{"compound": "HfCl4 adsorbed on AlN(10-10), with one OH on each top Al and one H on each top N", "system": "coverage 1.08 per nm², intact", "method": "r2SCAN+rVV10", "remark": "not checked against measurements; the surface is metastable, as it has a lower form", "energy of adsorption, negative when adsorption is favorable [eV]": -2.44}
{"compound": "Si-doped monoclinic Hf0.5Zr0.5O2 (P21/c) with 6.25% of cation sites substituted", "system": "Hf15Zr15Si2O64 SQS supercell, one configuration, matched to the polar phase's (001) plane at -1% biaxial strain, own lowest-energy orientation", "method": "r2SCAN+rVV10", "remark": "the monoclinic phase is strongly distorted", "effective coordination number of oxygen": 3.1, "mean bond distance of O to its bonded neighbours [Å]": 2.075}
{"compound": "gaseous Ti(NMe2)(OH)2⁻", "system": "singlet, anion of: (dimethylamido)dihydroxotitanium", "method": "B2GP-PLYP-D3(BJ)//ωB97X-D3(BJ)", "remark": "a ground state's spin is unsure", "ΔE(singlet → triplet) excluding zero-point energy [eV]": 0.19}
{"compound": "non-crystalline HfO2 with 6.7 surface OH groups per square nanometer", "system": "reaction MeSH → SMe* + H* (by S-H scission; MeSH = methanethiol), 1.19 nm² of surface per supercell", "method": "r2SCAN+rVV10", "remark": "one patch of a glass that a learned potential made; other bonds change too", "d_TS(H–O) of the bond formed in the reaction [Å]": 1.31, "d_TS(S–Hf) of the bond formed in the reaction [Å]": 2.81, "d_TS(S–H) of the bond cleaved in the reaction [Å]": 1.58, "lower limit on the imaginary-mode wavenumber at the TS [1/cm]": 607}